First-principles data

gas-phase dissociative electron attachment e⁻ + Ni(EtCp)(OH) → Ni(EtCp) + OH⁻
functional: B2GP-PLYP-D3(BJ)//ωB97X-D3(BJ)
remark: not checked against measurements
thermochemical threshold energy at 0 K: 1.83 eV

bcc Mo(110) / about 10 Å of melt-quenched Ta / bcc Mo(110) junction, lowest-energy of 2 small samples, layers listed bottom to top, close-packed rows parallel
functional: DFT (r2SCAN)
remark: a learned potential made the glass; the film has at least partly crystallized
mean Bader charge of the interlayer's Ta atoms: 0.08 e

NH₂OH + Si(OH)₃(OSiF₃) reaction yielding SiF₃(ONH₂) + Si(OH)₄ in water, 1 molar in pure water, molecules treated as undissociated, explicit solvent omitted
functional: PBE0-D3(BJ)/SMD//B3LYP-D4
remark: checked against only a few measurements
Gibbs energy of reaction at 25 °C: 19.8 kJ/mol

aqueous cleavage of the Hf-O bond of Hf(OH)3-OY(OH)2(H2O) (a cluster model of doped or mixed HfO2) by F⁻, 3 extra explicit H2O, [etchant] = 1 M, incoming ligand coordinates to the metal first
functional: PBE0-D3(BJ)/SMD//B3LYP-D4
remark: this method missed its lab check; the change with temperature is unreliable; the metal has fewer neighbors than in many solids, so may react far more easily than its film; the metal may hold too few waters; ωB97M-V's barriers on metals are below measured ones; forms with a further bridge, which can be much lower, were left out
log10 of the Eyring rate per bond in s⁻¹ (80 °C, 1 mol/L of etchant): 5.3

aluminum nitride (AlN), Al monovacancy (V_Al), charge 0, spin 3/2, about C3v symmetry, nucleus: N with 4 Al at 1.88 to 1.90 Å, 2.94 Å from the atom with the most spin, mean of 6 alike
functional: r²SCAN on HSE06 geometries
remark: in a test radical the isotropic part was over 25% off the all-electron value
isotropic ¹⁴N hyperfine coupling a: 1.15 MHz
axial ¹⁴N hyperfine coupling b (A∥ = a + 2b): 0.68 MHz

amorphous SiO2 with 4.1 OH per nm², reaction O-H* + Ru(dmpd)2 → O-Ru(dmpd)* + Hdmpd (Ru(dmpd)2 = bis(2,4-dimethylpentadienyl)ruthenium), 1.45 nm² cell, gas at 10 Pa
functional: transition-state theory on ωB97M-V//r²SCAN+rVV10
remark: r2SCAN+rVV10 missed its lab check on sticking probabilities; a higher saddle may lie on the way; a lower path may exist; one patch of a glass that a learned potential made; the saddle may be that of another motion; the slab has a lower form
Arrhenius activation energy of the reaction from the adsorbed state (250 °C): 1.51 eV
log10 of the rate constant of the reaction from the adsorbed state in s⁻¹ (250 °C): -2.0
log10 of the reverse rate constant in s⁻¹ (250 °C): 4.9
log10 of the reaction probability per collision (250 °C): -7.9

pseudomorphic Cu film on fcc Co(111)
functional: RPBE
remark: the same calculation in r2SCAN+rVV10 missed its lab check on wetting
energy per atom to add monolayer 1 from the unstrained bulk metal (negative if it wets): -0.11 eV
energy per atom to add monolayer 2 from the unstrained bulk metal: 0.00 eV
energy per atom to add monolayer 3 from the unstrained bulk metal: 0.01 eV
change in surface energy from the first monolayer, against the bulk metal: -0.32 J/m²
binding energy per atom of the first monolayer against free atoms (positive if bound): 3.15 eV
energy per atom to bury the first monolayer under the substrate's top layer: 0.43 eV

gaseous TiCp(OMe), name: (cyclopentadienyl)(methoxo)titanium
functional: binary-encounter-Bethe (BEB) theory on Hartree-Fock orbitals with an ωB97M-V threshold
remark: not checked against measurements; Hartree-Fock's electronic state may differ from DFT's
total electron-impact ionization cross section at 8 eV: 0.236 Å²
total electron-impact ionization cross section at 10 eV: 0.774 Å²
total electron-impact ionization cross section at 12 eV: 1.82 Å²
total electron-impact ionization cross section at 15 eV: 3.57 Å²
total electron-impact ionization cross section at 20 eV: 7.33 Å²
total electron-impact ionization cross section at 30 eV: 13.0 Å²